Within LDA, Hf₀.₅Zr₀.₅O₂:Sc (Pca2₁, 12.5% cation-site substitution, 3.12% of O sites vacant for charge balance) ((001) film at -2% biaxial strain, one quasi-random Hf14Zr14Sc4O62 cell, single domain, axis 1 the long one and 3 along the polarization as counted from fluorite) (remark: not checked against measurements; the polar phase is strongly distorted; functionals disagree widely) is found to have an e33 of 0.76 C m⁻².
Within B3LYP-D4/C-PCM with no outer waters, [Fe(CH₃O₃S)(H₂O)₅]2+ in water (octahedral, sextet, ligand bound by 1 sulfuryl O; ligand, in any protonation state: methanesulfonate) is found to have a highest harmonic vibrational frequency of 3799 1/cm.
One H2O molecule in non-crystalline Si₄O₅N₂ (at one cell's bottleneck, in a ring of 6 Si, 3 N and 3 O atoms, centred 1.77 Å from the nearest atom of the undisturbed glass, closest contact H to N 1.87 Å, at the transition state) was studied in r2SCAN+rVV10 (remark: a learned potential made the glass; for the intact gas, which may also react with the glass), where its net Bader charge on the molecule equals -0.03 e, its max. bond length (molecule) equals 0.971 Å, its maximum displacement magnitude among the glass matrix atoms equals 0.75 Å and its strain energy of the glass network equals 0.57 eV.
an isolated pair of neutral B and Hf atoms (lowest electronic state found) was studied in scalar-relativistic r2SCAN, where its highest occupied one-electron energy level at an internuclear separation of 1.6 Å equals -4.35 eV and its highest occupied one-electron energy level at an internuclear separation of 1.8 Å equals -4.21 eV.
Zn solute at the Σ9 (221)[11̄0] STGB in fcc Cu (substituting for Cu, 5.21 solute atoms per nm²) was studied in r2SCAN + Landauer transport (remark: this method missed its lab check on pure metals' clean boundaries; may not be converged), where its excess specific resistance relative to the clean boundary equals 0.017 fΩ m², its resistance–area product (RA) equals 0.267 fΩ m², its electron reflection coefficient R (mean) equals 23.3 % and its conductance per area from the Landauer formula equals 0.8739 ×10¹⁵ S/m².
Within TASK on r2SCAN geometries, GaN (space group P63mc) with 2.08% Mg occupancy of the Ga sites (9.2×10²⁰ Mg atoms per cm³) (periodic array of neutral dopants, at the undoped r2SCAN lattice, no spin-orbit coupling) (remark: the same calculation in HSE06 missed its lab check) is found to have a band-filling shift of the absorption edge for as many holes in the rigid bands of the dopant-free host of 0.235 eV, an optical effective mass m*_opt (undoped host, rigid bands, same hole concentration) of 1.41 m_e and a rigid-band unscreened plasma energy of the pristine host at equal hole density of 0.946 eV.
Within ωB97M-V/SMD//B3LYP-D4 with 12 explicit outer waters, [Mn(NH₂OH)(H₂O)₅]2+ in water (octahedral, sextet, ligand bound by 1 O on N, protonated at amine N; ligand, in any protonation state: hydroxylamine) is found to have a combined IAO charge of all outer-sphere H2O molecules of 0.41 e.
Within rev-vdW-DF2//r2SCAN+rVV10, the etch step *GaF2 + *N + HF(g) + HF(g) → *GaF2-F + *N-H + HF(g) (HF splitting its H-F bond over GaF2 and N, with a second HF as the proton's relay) on GaN(0001), with three F for every four top Ga atoms (1.05 nm² cell) (remark: not checked against measurements; a barrierless path may exist; a higher saddle may lie on the way; the polar slab has an unscreened field; the saddle covers only a later part of the step) is found to have a forward activation barrier starting from the adsorbed reactant of 2.03 eV and a transition state energy with respect to the separated reactants of -0.07 eV.
Within PBE0-D3(BJ), gaseous GeCl3(OtBu) is found to have a closest Ge-Cl separation between the central atom and its ligands of 2.113 Å, a maximum Ge-Cl distance between the central atom and its ligands of 2.126 Å, a r(Ge-O) between the central atom and the ligand of 1.729 Å, an IAO partial charge of the central Ge atom of 1.19 e and a Bader partial charge on the Ge centre of 2.13 e.
Within ωB97M-V//ωB97X-D3(BJ), the dissociative (e,2e) ionization of gas-phase SiF₃(NCO) to NCO⁺ and neutral SiF₃ (remark: not checked against measurements) is found to have an Eth (thermochemical, 0 K) of 17.19 eV.
Within r2SCAN, gallium oxide (Ga₂O₃) in C2/m, #12 (β-gallia-type structure, axes b < c < a, β = 104°, in shear on (100) along [011], other stresses relaxed) is found to have an E_strain at shear strain γ = 1.4% of 0.6 meV atom⁻¹, an E_strain at shear strain γ = 3.5% of 3.6 meV atom⁻¹, an E_strain at shear strain γ = 7% of 14.2 meV atom⁻¹, an E_strain at shear strain γ = 10.5% of 32.0 meV atom⁻¹, an E_strain at shear strain γ = 14% of 57.0 meV atom⁻¹ and an E_strain at shear strain γ = 17.5% of 88.7 meV atom⁻¹.
gaseous InH2Cl (name: chlorodihydridoindium) was studied in binary-encounter-Bethe (BEB) theory on Hartree-Fock orbitals with an ωB97M-V threshold (remark: not checked against measurements), where its Maxwellian electron-impact ionization rate coefficient at Te = 2 eV equals 1.8e-16 m³/s, its Maxwellian electron-impact ionization rate coefficient at Te = 3 eV equals 1.7e-15 m³/s, its Maxwellian electron-impact ionization rate coefficient at Te = 5 eV equals 1.1e-14 m³/s and its Maxwellian electron-impact ionization rate coefficient at Te = 10 eV equals 5.9e-14 m³/s.
Within LAK on r2SCAN geometries, an O atom (bonded to 4 Zn at 1.93 to 2.18 Å) in amorphous In-Zn mixed oxide with a molar In-to-Zn ratio of 1:3 (defect-free, quenched sample 2) (remark: such values missed their lab check; a learned potential made the glass) is found to have a ¹⁷O quadrupole coupling constant (C_Q) of -1.65 MHz.
[Cu(H₂O)₆]²⁺ + H₂PO₂⁻ = [Cu(H₂PO₂)(H₂O)₅]⁺ + H₂O (aqueous) (ligand, in any protonation state: hypophosphite) was studied in PBE0-D3(BJ)/SMD//B3LYP-D4 with 12 explicit outer waters (remark: the same calculation in ωB97M-V/SMD missed its lab check; the method's mean absolute error on like measurements is 2.2 log units), where its common logarithm of the equilibrium binding constant at 25 °C equals 3.4.
The Bi_{Si} defect in β-silicon nitride in P6₃/m, #176 (net spin 0 μB at charge +1 and 1 μB at charge 0) was studied in r2SCAN (remark: one charge is never the lowest (negative U)), where its mass-weighted displacement ΔQ between charge states +1 and 0 equals 1.18 amu^½ Å and its largest shift in atomic position between the relaxed +1 and 0 charge states equals 0.12 Å.
An F atom (bonded to W, and to Ru of the surface; one of 2 alike) of intact adsorbed WF6 on Ru(0001)-p(2×2)-O (θ = 1/4, hcp sites) (coverage 0.99 per nm²) was studied in r2SCAN+rVV10 (remark: partly dissociated, with a bond stretched by over 18%; a bond of the surface opens), where its F–W bond length equals 2.19 Å, its F–Ru bond length to the surface equals 2.03 Å and its vertical distance above the highest heavy atom of the adsorbate-free surface equals 0.8 Å.